formula; space group; case; theory; remark; result
monoclinic hafnium titanium tin sulfide HfTi₂SnS₈; C2/m, no. 12; -; DFT-PBE; -; "lattice constant a 12.46 Å; lattice constant b 6.992 Å; lattice constant c 7.442 Å; density 4.068 g/cm³; mean distance to the nearest neighbour 2.473 Å; β of the conventional cell 125.1 °"
tetragonal rubidium lanthanum titanium sulfide RbLaTi₂S₆; P4/mmm, no. 123; -; SevenNet-l3i5 (machine-learned potential); -; lowest optical phonon at the zone centre (negative if imaginary) -93.05 cm⁻¹
orthorhombic ordered Ga₀.₅Al₀.₅Sb₀.₂₅As₀.₇₅; Amm2, no. 38; uniaxial strain ∥ [010]: -0.75%; BLYP+D3(BJ); -; volume 24.4 Å³ per atom
monoclinic ordered Mg₀.₅Zn₀.₅O; Cm, no. 8; Cm atomic arrangement with 44% mixed pairs; MACE-MPA-0 (machine-learned potential); -; volume 12.3 Å³ per atom
tetragonal strontium zirconium ruthenium oxide Sr₂ZrRuO₆; I4/m, no. 87; uniaxial strain ∥ [100]: +3.6%; rev-vdW-DF2; -; "density of states within about 0.2 eV of the Fermi level 0.272 states/eV per atom; spin polarisation near the Fermi level -91.80 %; largest spin moment on one atom 1.409 μB"
orthorhombic potassium palladium selenide K₂Pd₃Se₄; Fddd, no. 70; -; PET-OMAD-S (machine-learned potential); -; formation energy -0.69 eV per atom
rhombohedral tin silicide SnSi₁₁; R3, no. 146; -; GFN1-xTB (tight binding); -; volume 22.6 Å³ per atom
zinc-blende BP; F-43m; +2.25% biaxial strain in the (001) plane, other dimensions held; DFT-PBEsol; -; lowest optical phonon at the zone centre (negative if imaginary) 787.2 cm⁻¹
orthorhombic hafnium platinum silicide HfPtSi; Pnma, no. 62; (001)-plane biaxial strain: +1.2%; PET-MAD-S 1.6 (machine-learned potential); -; "energy relative to the unstrained cell 4.204 meV/atom; mean in-plane stress, positive in tension 3.446 GPa"
monoclinic Ga₄Al₂Sb₂PN₃; Pm, no. 6; -; DFT-PBEsol; -; volume 18.2 Å³ per atom
hexagonal lithium niobium sulfide LiNbS₂; P-6m2, no. 187; -; DFT-PBEsol; -; "lattice constant a 3.287 Å; lattice constant c 26.68 Å; density 4.363 g/cm³; mean distance to the nearest neighbour 2.464 Å; shortest distance from Nb to its first shell of neighbours 2.466 Å; longest distance from Nb to its first shell of neighbours 2.531 Å"
fluorite-type PtIn₂; -; (001) in-plane biaxial strain of +2%, no out-of-plane cell relaxation; DFT-PBEsol; -; "mean distance to the nearest neighbour 2.797 Å; shortest distance from Pt to its first shell of neighbours 2.797 Å; longest distance from Pt to its first shell of neighbours 2.797 Å"
monoclinic titanium platinum silicide Ti₃PtSi₄; Pm, no. 6; -; DFT-PBE; -; density of states within about 0.2 eV of the Fermi level 0.632 states/eV per atom
Sc3InN4; Pm-3m; -; r2SCAN+rVV10; doubtful: it includes the strain energy of another functional's geometry; formation energy -1.68 eV per atom
wolframite-type MgWO4; P2/c; -; DFT (r2SCAN); -; electron effective mass 2.26 electron masses
SnSi3; P-4m2; on the lattice of GeSi3; GFN1-xTB (tight binding); without LO-TO splitting; highest zone-center phonon 520 cm⁻¹